Simulation summary

crystal	space group	case	theory	remark	result	experiment
Zn2SeTe	R3m	-2% uniaxial strain along [0001]	RPBE	-	min. optical phonon freq. at Γ (imag. as negative) 50.10 1/cm	-
HfTiN2	P-6m2	-	PET-OMAD-S (machine-learned potential)	-	min. optical phonon freq. at Γ (imag. as negative) 184.1 1/cm	-
LiO$_2$Sc	No. 141	-	DFT-PBEsol	-	min. optical phonon freq. at Γ (imag. as negative) 148.5 1/cm; average electronic part of the relative permittivity 4.320; long-wavelength refractive index n$_∞$ averaged over polarisation directions 2.078; refractive index difference n$_e$ − n$_o$ -0.019	-
NiSb$_2$Zn	No. 164	-	PET-OMat-S (machine-learned potential)	-	min. optical phonon freq. at Γ (imag. as negative) 97.27 1/cm	-
PbMgSSe	Pmm2	-	PET-OMat-S (machine-learned potential)	-	min. optical phonon freq. at Γ (imag. as negative) 69.86 1/cm	-
sinoite (N$_2$OSi$_2$)	-	+3% biaxial strain parallel to (001)	DFT (LDA)	-	min. optical phonon freq. at Γ (imag. as negative) 189.8 1/cm	-
NO$_4$Sc	No. 141	-	DFT (LDA)	-	min. optical phonon freq. at Γ (imag. as negative) 33.68 1/cm	-
NiSi	No. 59	-	SevenNet-0 (machine-learned potential)	doubtful: it relaxed to a cell whose proportions differ from the given one's by over 8%	min. optical phonon freq. at Γ (imag. as negative) 159.2 1/cm	-
GaGeIn	No. 194	-	PET-OMat-S (machine-learned potential)	doubtful: it relaxed to a cell whose proportions differ from the given one's by over 8%	min. optical phonon freq. at Γ (imag. as negative) -54.28 1/cm	-
ordered Sc$_{0.5}$Ga$_{0.5}$N	No. 123	cell parameters taken from ScAlN$_2$	DFT-PBEsol	-	min. optical phonon freq. at Γ (imag. as negative) 151.5 1/cm	-
Cu$_2$GaInO$_4$	No. 164	-	MACE-MPA-0 (machine-learned potential)	-	min. optical phonon freq. at Γ (imag. as negative) 44.72 1/cm	-
Ru	-	+2.25% biaxial strain parallel to (0001)	EAM (force field)	-	min. optical phonon freq. at Γ (imag. as negative) 194.4 1/cm	-
orthorhombic BaBr2	Pnma	at 8 GPa	DFT-PBEsol	-	min. optical phonon freq. at Γ (imag. as negative) 53.03 1/cm; average electronic part of the relative permittivity 4.509; long-wavelength refractive index n$_∞$ averaged over polarisation directions 2.123	BaBr2 (orthorhombic, Pnma) at ambient pressure: refractive index 1.75 (at 589 nm)
AlLi	No. 227	cell parameters taken from LiIn	MACE-MPA-0 (machine-learned potential)	-	min. optical phonon freq. at Γ (imag. as negative) 155.6 1/cm	-
Pt3NiAl4	R3	+0.5% biaxial strain in the (0001) plane	EAM (force field)	-	min. optical phonon freq. at Γ (imag. as negative) 51.76 1/cm	-
BrCsGeI$_2$	No. 47	+1% biaxial strain parallel to (001)	DFT-PBEsol	-	min. optical phonon freq. at Γ (imag. as negative) -80.22 1/cm	-
α-cristobalite O$_2$Si	-	-	DFT-PBEsol	-	min. optical phonon freq. at Γ (imag. as negative) 38.67 1/cm	-
CuPt-ordered Ga$_{0.5}$Al$_{0.5}$As	No. 160	-	DFT-PBE	-	min. optical phonon freq. at Γ (imag. as negative) 67.38 1/cm	-
BaCaGe$_2$MgO$_8$Sr	No. 156	-	MACE-MPA-0 (machine-learned potential)	-	min. optical phonon freq. at Γ (imag. as negative) -167.1 1/cm	-
W3MoO12	Pmm2	-	MACE-MPA-0 (machine-learned potential)	-	min. optical phonon freq. at Γ (imag. as negative) -84.12 1/cm	-
Ga5SbAs6	Pmm2	-	GFN1-xTB (tight binding)	-	min. optical phonon freq. at Γ (imag. as negative) 35.98 1/cm	-
AsBiO$_4$	No. 65	-	DFT-PBEsol	-	min. optical phonon freq. at Γ (imag. as negative) 66.58 1/cm	-
O$_6$RbRu$_2$	No. 227	-	PET-OMat-S (machine-learned potential)	-	min. optical phonon freq. at Γ (imag. as negative) 24.45 1/cm	-
Ni2AgGe	Fm-3m	-	DFT-PBEsol	-	min. optical phonon freq. at Γ (imag. as negative) 156.9 1/cm	-
CdZn3S4	P3m1	-	MACE-MPA-0 (machine-learned potential)	-	min. optical phonon freq. at Γ (imag. as negative) 40.00 1/cm	-
ordered MgS$_{0.8}$Se$_{0.2}$	No. 139	-	SevenNet-0 (machine-learned potential)	-	min. optical phonon freq. at Γ (imag. as negative) 73.70 1/cm	-
NZr	No. 194	+1% strain applied along the [0001] axis	SevenNet-0 (machine-learned potential)	-	min. optical phonon freq. at Γ (imag. as negative) 85.06 1/cm	-
Cd2SeTe	P-4m2	-	rev-vdW-DF2	-	min. optical phonon freq. at Γ (imag. as negative) 39.73 1/cm	-
CuNaS	No. 129	+1% biaxial strain parallel to (001)	DFT-PBEsol	-	min. optical phonon freq. at Γ (imag. as negative) 84.45 1/cm	-
ordered Cd$_{0.5}$Zn$_{0.5}$S	No. 115	-	DFT-r2SCAN	-	min. optical phonon freq. at Γ (imag. as negative) 70.12 1/cm; average electronic part of the relative permittivity 5.501; long-wavelength refractive index n$_∞$ averaged over polarisation directions 2.345	-
Cu2InAlO4	P-3m1	-	SevenNet-l3i5+D3(BJ) (machine-learned potential)	-	min. optical phonon freq. at Γ (imag. as negative) 51.49 1/cm	-
In$_2$Pt	No. 225	at a pressure of 3 GPa	SevenNet-0 (machine-learned potential)	-	min. optical phonon freq. at Γ (imag. as negative) 114.3 1/cm	-